Simulation summary

DFT (LDA) run on alpha-Ta2C (P-3m1), -4.5% biaxial strain in the (10-10) plane (remark: doubtful) finished: average Fermi velocity = 4.078 10⁵ m/s
DFT (LDA) run on rhombohedral antimony (R3̄m) (remark: doubtful) finished: average Fermi velocity = 5.193 10⁵ m/s